Simulation summary

HSE06 on r2SCAN geometries run on amorphous InGaZnO4 cooled from the melt at 3 K/ps, Zn atom (neighbours O at 1.95, 1.98, 1.98 and 1.99 Å; H at 1.94 Å; nearest metal Ga at 2.95 Å; 1.94 Å from the defect) at interstitial H (charge 0; as H on metal; nearest metals Zn at 1.8 Å, Zn at 1.9 Å, Ga at 2.5 Å, Zn at 2.8 Å and Ga at 3.2 Å) (remark: a learned potential made the glass; the structure isn't a minimum in HSE06; this form is never the stable one in HSE06) finished: s-projected atomic spin population (PAW sphere) = -0.006 electrons, l = 1 projected spin population in the atom's PAW augmentation sphere = 0.001 electrons, d contribution to the atomic spin moment inside the PAW sphere = 0.044 electrons
B2GP-PLYP-D3(BJ)//ωB97X-D3(BJ) run on fragmentation of an isolated GeCl(NH2) molecule into GeCl⁻ and NH2 upon electron attachment (remark: not checked against measurements) finished: reaction threshold energy from thermochemistry at 0 K = 2.52 eV
r²SCAN run on the Si adatom on Mo/Si-terminated A15 Mo3Si(211), ideal cut, lowest-energy termination (remark: not checked against measurements; this ideal face wouldn't be stable in equilibrium) finished: hop-rate prefactor across [01-1] (Vineyard, harmonic approximation) = 27 THz, size of the imaginary frequency along the reaction coordinate at the transition state, jump across [01-1] = 4.0 THz
r²SCAN run on Si in Fd-3m, C interstitial at the 90° Shockley partial dislocation, Burgers vector 1/6⟨112⟩, line along ⟨110⟩, glide plane (111), core structure: glide set, with the single-period reconstruction, one defect per 15.4 Å of line (remark: this method missed its lab check) finished: segregation energy to the dislocation with EF at VBM + 0.08 eV, sign chosen so that positive means attraction = 2.12 eV, segregation energy to the dislocation with EF at VBM + 0.59 eV, sign chosen so that positive means attraction = 2.28 eV
r²SCAN run on GaSb in F-43m, Si replacing Ga at the coherent twin interface with (111) twin plane, rotation twin, q = +1 (remark: not checked against measurements) finished: dopant segregation energy at the site closest to the fault plane, taken from the side of the polar fault with the lower dopant energy, negative values meaning segregation is favored = -0.007 eV, minimum segregation energy over sites near the planar fault, for the side of the polar fault on which the defect has the lower energy, negative if bound to the fault = -0.010 eV
harmonic transition-state theory on optB88-vdW//rev-vdW-DF2 run on formation of one Al adatom and one surface-bound acac ligand from Al(acac) adsorbed on Mo(110), acac: acetylacetonate (remark: the same calculation in rev-vdW-DF2 missed its lab check on barriers; DFT didn't follow the whole path) finished: log10 of the rate constant of the forward reaction in s⁻¹ at 200 °C = 6.6, log10 of the rate constant of the forward reaction in s⁻¹ at 300 °C = 7.8, log10 of the rate constant of the forward reaction in s⁻¹ at 400 °C = 8.7, log₁₀(k_−1/s⁻¹), reverse step, per site with θ = 1 for each reacting adsorbate, T = 300 °C = 8.5
r2SCAN ΔSCF on r2SCAN+rVV10 geometries run on Ru(0001) (clean surface), F atom (in F5W; bonded to W, and to Ru of the surface; F-W 2.04 Å, F-surface Ru 2.27 Å; one of 2 alike) of the adsorbed product of the step WF6 → WF5* + F*, at a coverage of 0.99/nm² (remark: not checked against measurements; the product may have lower forms) finished: F 1s XPS chemical shift referenced to F bonded to W in the free WF6 molecule after addition of the adsorbate-free surface's work function = -4.72 eV, initial-state part of BE(F 1s) + Φ(adsorbate-free surface) − BE(1s of W-bonded F in WF6 gas) = -1.80 eV, final-state effect on the F 1s core-electron binding energy shift from F bonded to W in gaseous WF6, with energy scales aligned by adding the adsorbate-free surface's work function = -2.92 eV
transition-state theory on rev-vdW-DF2//r2SCAN+rVV10 run on Cl-terminated m-HfO2(-111) (9.2 Cl nm⁻²), ligand transfer Cl* + HCOOH → HCOO* + HCl, which hands HCOO to a top Hf atom (originally bonded to 4 O and 3 Cl), 1.31 nm² surface cell (remark: r2SCAN+rVV10 missed its lab check on barriers; a lower path may exist; includes the strain of a crowded layer) finished: log10 of the reaction rate per free site (s⁻¹) from the gas at 1 Torr and 150 °C = -7.2, log10 of the reaction rate per free site (s⁻¹) from the gas at 1 Torr and 250 °C = -5.7, log10 of the reaction rate per free site (s⁻¹) from the gas at 1 Torr and 350 °C = -4.6, lg(k/s⁻¹) at 150 °C, reactant already adsorbed = 1.0, lg(k/s⁻¹) at 250 °C, reactant already adsorbed = 3.3, lg(k/s⁻¹) at 350 °C, reactant already adsorbed = 4.8
GGA-PBEsol run on wurtzite Al0.75Sc0.25N doped with Si (6.25% of cation sites), charge-compensated by cation vacancies (2.08% of cation sites), (0001) film, εxx = εyy = +1%, single SQS cell (Al32Sc12Si3N48) (remark: not checked against measurements) finished: c-axis longitudinal speed of sound under open-circuit conditions = 8.71 km/s
r2SCAN+rVV10 run on substitutional Ti_Zr defect at the (010) 180° domain wall of Pca2_1 ZrO2, opposite tetragonal-mode signs in the two domains, no polar-layer offset (locally Pbca), q = 0, defect at nonpolar parent coordinates (0, 0, 0), 54 Å² of DW per defect finished: minimum bond length at Ti in the minimum-energy configuration at the domain wall = 1.86 Å, AIM charge of Ti (Bader partitioning) at its optimal site at the domain wall = 2.36 e, distance from Ti to its nearest bonded neighbour in the preferred domain = 1.86 Å, Bader partial charge of the titanium atom in its preferred domain = 2.36 e
r2SCAN-D4//ωB97X-D3(BJ) run on gas-phase bond fission of ZrCl(NH2)3 yielding Zr(NH2)3 + Cl (remark: not checked against measurements) finished: bond dissociation energy D_0 = 5.21 eV
transition-state theory on ωB97M-V//r2SCAN+rVV10 run on amorphous Si3N4 surface with 4.3 NH2 nm⁻² and 4.3 NH nm⁻², reaction [C6H5S]* + HfCp(NMe2)3 → NMe2* + [C6H5S]Hf(C5H5)(NMe2)2 (HfCp(NMe2)3 = (cyclopentadienyl)tris(dimethylamido)hafnium) at a full inhibitor layer of benzenethiol (bound by PhSH + NH2* → C6H5S* + NH3; 3.4 per nm²), cell footprint 1.16 nm², gas pressure set to 10 Pa (remark: not checked against measurements; from a constrained structure, not a true saddle; its edge-sharing tetrahedra may be unusually reactive; one patch of a glass that a learned potential made; the final products' energy is unknown; the slab has a lower form; with estimated vibrations) finished: log10 of the net rate per site in s⁻¹ at 150 °C, ignoring competing reactions = -62.0, log10 of the net rate per site in s⁻¹ at 250 °C, ignoring competing reactions = -51.0, log10 of the net rate per site in s⁻¹ at 350 °C, ignoring competing reactions = -43.5
LAK on r2SCAN geometries run on amorphous In-Ga-Zn-O (In:Ga:Zn = 10:1:1), In atom (bonded to 5 O at 2.07 to 2.17 Å) (the lower in coupling of 2 such), non-defective cell, melt-quench realization 2 (remark: such values missed their lab check, which had only other elements; a learned potential made the glass) finished: C_Q (e²qQ/h) of ¹¹⁵In = 189 MHz
HSE06 on r2SCAN geometries run on GaN in P63mc, ordered alloy with Sc substituting for 1 of 4 Ga atoms, B4 parent lattice, cell formula Ga3ScN4, cell symmetry P3m1, total charge 0, complete (0001) planes of Sc, [0001] tensile test under uniaxial stress conditions (remark: on a coarse k-mesh that may miss the band edges) finished: Eg at the highest stress reached in r2SCAN (highest filled to lowest empty state, 0 if the impurity supplies carriers) = 2.11 eV
PBEsol on rescaled r2SCAN geometries run on IrSi in Pnma, migration of the N interstitial (remark: not checked against measurements; reaching this path from the most stable site may cost more) finished: migration barrier for 3D diffusion without ZPE correction = 1.56 eV, energy barrier to diffusion in 3D with zero-point vibrational energy from r2SCAN = 1.51 eV
r2SCAN+rVV10 run on non-crystalline SiCN hydrogenated to 39 at.% H (cell formula Si36N22C28H54), reaction Si-N + HBr → Si-Br + H-N of one molecule with one Si-N bond, at one 1.77 Å bond picked as typical, with the attacked Si bonded to 3 N and 1 C, and the leaving N to 3 Si at angles of 118° and 122° to the bond, in the product (remark: the glass is a bond-switching model) finished: atoms-in-molecules (AIM) charge on the Si undergoing attack = 2.91 e, partial charge (Bader) on the leaving N = -2.03 e, q_Bader(Br of the molecule) = -0.72 e, net atomic charge of the transferred H from Bader analysis = 0.47 e
GGA-PBEsol run on polar orthorhombic (Pca21) HfO2 with Ti on 3.12% of the cation sites, 0 GPa, Hf31TiO64 quasirandom supercell, single configuration (remark: not checked against measurements) finished: arithmetic mean of the Voigt and Reuss bulk moduli = 215 GPa, Hill-averaged shear modulus = 112 GPa
rev-vdW-DF2 run on bond cleavage in MoO(NH)(OH)Cl* yielding Mo(NH)(OH)Cl* and O* on the Mo/N-terminated (001) facet of β-phase Mo2N (remark: this method puts whole depositions too far uphill) finished: ΔE_rxn (species adsorbed separately) = 0.95 eV
HSE run on diamond-cubic Ge in Fd-3m, interstitial C (remark: an unsure finite-size correction; a lower state may be missing; spin-orbit coupling matters here, and is left out; a charge may not be stable; this method missed its lab check) finished: (+/0) thermodynamic transition level above the valence band edge = 0.35 eV, (+/0) thermodynamic transition level below the conduction band edge = 0.41 eV, (0/−) thermodynamic transition level above the valence band edge = 0.51 eV, (0/−) thermodynamic transition level below the conduction band edge = 0.25 eV
scalar-relativistic r2SCAN run on two-atom system of uncharged Ru and I in free space, lowest-energy state found, ratio of the interatomic potential to the unscreened nuclear repulsion (remark: not checked against measurements) finished: screening function at an interatomic distance of 2.4 Å = -0.000205
harmonic transition-state theory on RPBE//rev-vdW-DF2 run on the reaction cyclo[C(CH2)CHCHCHCH]* → cyclo[C(CH2)CCHCHCH]* + H* on Sc/Si-terminated ScSi(010) (axes c < a < b) finished: log10 of the rate constant of the forward reaction in s⁻¹ at 200 °C = -4.3, log10 of the rate constant of the forward reaction in s⁻¹ at 300 °C = -1.3, log10 of the rate constant of the forward reaction in s⁻¹ at 400 °C = 0.8, log₁₀(k_−1/s⁻¹), reverse step, per site with θ = 1 for each reacting adsorbate, T = 300 °C = 3.4, log10 of the reactive sticking coefficient at 300 °C = -1.3
r²SCAN run on wurtzite Al0.75Sc0.25N with Y on 16.7% of the cation sites, (0001) film at -3% biaxial strain, one quasi-random Al28Sc12Y8N48 cell, single domain (remark: not checked against measurements) finished: e33 = 1.64 C/m2, e31 = -0.78 C/m2, e15 = -0.56 C/m2, clamped-film piezoelectric coefficient e31,f = -1.64 C/m2
CCSD(T)//PBE0-D3(BJ) run on gas-phase reaction In(iBu)3 → In(iBu)2 + iBu (remark: not checked against measurements) finished: reaction enthalpy for bond cleavage at 298 K = 254.5 kJ mol⁻¹
HSE06 ΔSCF on r2SCAN geometries run on amorphous oxide of Ga and Zn in the atomic ratio 1:2, nearest metal to an H on metal at interstitial H (charge -1) (remark: not checked against measurements; a learned potential made the glass; without the cell's charged background, about 0.2 eV higher per unit of positive charge; some sites include a lasting rearrangement of the glass; most sites probably have a lower form) finished: Zn 2p XPS binding-energy shift from the element's average in the defect-free film (mean over 6 Zn-occupied sites) = -0.05 eV, lowest Zn 2p chemical shift from the mean zinc binding energy in the defect-free film (6 sites where the atom is zinc) = -0.41 eV, maximum ΔEB(Zn 2p) over 6 Zn-occupied sites, referenced to the mean for Zn in the defect-free film = 0.48 eV
transition-state theory on rev-vdW-DF2 on r2SCAN+rVV10 geometries run on ZrO2 (amorphous), one H2 molecule (remark: not checked against measurements; a learned potential made the glass; for the intact gas, which may also react with the glass; uncertain by an order of magnitude or more; a real film may be far more permeable; in some cells the gas reacts beyond the saddle, or a lower path may be missing) finished: base-10 logarithm of the dilute-gas permeability P in mol/(m s Pa) at 25 °C, median across 5 cells = -50.1, base-10 logarithm of the dilute-gas permeability P in mol/(m s Pa) at 200 °C, median across 5 cells = -36.7, base-10 logarithm of the dilute-gas permeability P in mol/(m s Pa) at 400 °C, median across 5 cells = -29.9
RPBE run on Au5Sr in P6/mmm (remark: not checked against measurements) finished: specific Sharvin conductance, (0001) plane = 0.693 ×10¹⁵ S/m², specific Sharvin conductance, (10-10) plane = 0.485 ×10¹⁵ S/m², specific Sharvin conductance, (11-20) plane = 0.503 ×10¹⁵ S/m², specific Sharvin conductance, (10-11) plane = 0.649 ×10¹⁵ S/m², ⟨G/A⟩ in the ballistic limit, averaged over all plane normals = 0.583 ×10¹⁵ S/m²
HSE06-D3(BJ)//r2SCAN+rVV10 run on amorphous SiO2 with 4.1 OH per nm², tricarbonyl(trimethylenemethane)ruthenium adsorbed on a full inhibitor layer of butyltrihydroxysilane (bound by Si(nBu)(OH)3 + H* → SiC4H11O2* + H2O; 2.8 per nm²), 1.45 nm² cell (remark: not checked against measurements; one patch of a glass that a learned potential made; the slab has a lower form) finished: non-dissociative adsorption energy (negative if bound) = -0.67 eV
scalar-relativistic LDA run on two-atom system of uncharged Li and Te in free space, lowest electronic state found, relative to the separated-atom limit (remark: not checked against measurements) finished: V(r = 0.35 Å) = 908.3 eV, V(r = 0.4 Å) = 651.3 eV, V(r = 0.45 Å) = 483.8 eV, V(r = 0.5 Å) = 368.6 eV, V(r = 0.6 Å) = 221.2 eV, V(r = 0.7 Å) = 134.5 eV
r2SCAN with spin–orbit coupling + Boltzmann transport with a constant mean free path run on LuB2C2 in P4/mbm, r2SCAN structure (remark: the same calculation in r2SCAN missed its lab check) finished: nH(295 K) from the magnitude of the mean Hall coefficient = 2.21 ×10²² cm⁻³, Hall mobility μH at 295 K per nanometer of mean free path = 1.84 cm²/(V s)
r2SCAN ΔSCF on r2SCAN+rVV10 geometries run on ZnO(0001) (wurtzite, hydroxylated, 5.6 bridging OH/nm²), Cl atom (in AlCl2; bonded to Al, and to Zn of the surface) of the adsorbed product of the step O-H* + AlCl3 → O-AlCl2* + HCl, at a coverage of 0.92/nm² (remark: not checked against measurements; the slab has an unscreened polarization field; the product may have lower forms) finished: ΔEB(Cl 2p3/2) relative to Al-bonded Cl in AlCl3 gas = -3.74 eV, initial-state Cl 2p3/2 chemical shift referenced to Al-bonded Cl in the free AlCl3 molecule = -2.05 eV, screening contribution to the Cl 2p3/2 binding energy shift with respect to Cl bound to Al in gaseous AlCl3 = -1.69 eV
r2SCAN+rVV10 with PBEsol's Born charges and ε∞ run on B1-MgO/B1-BeO (111) superlattice, (m, n) = (5, 1) cation planes, relaxed to stress σ = 0, SG C2/m, pc axes a ≤ b ≤ c, single domain, T = 0 K, const. strain (remark: not checked against measurements; r2SCAN+rVV10 misses the rise in permittivity seen in real (Be,Mg)O films) finished: average static dielectric constant = 9.68, static dielectric constant perpendicular to the layers = 8.76, a-axis static dielectric constant = 9.08, static dielectric constant along b = 9.22, c-axis static dielectric constant = 10.7
r²SCAN run on polar orthorhombic ZrO2 (space group Pca2_1) with 3.12% of the cations replaced by Sc and 3.12% by Ta, unstressed, one Zr30ScTaO64 SQS, uniform polarization inversion, polar → tetragonal → reversed polar (remark: the same calculation in r2SCAN+rVV10 missed its lab check; real films switch at far lower fields) finished: forward-switching intrinsic Ec, from the steepest gradient of the energy–polarization path = 10.2 MV/cm, backward intrinsic coercive field (maximum-slope estimate from the switching path) = 10.6 MV/cm